[SG4] PdSrP in #109: elastic constant C33 = 166.6 GPa, elastic constant C44 = 40.63 GPa, ν_VRH = 0.306, speed of sound (longitudinal, polycrystalline) = 4.815 km/s, shear sound speed (polycrystalline) = 2.546 km/s, Debye temperature derived from elastic moduli = 307.0 K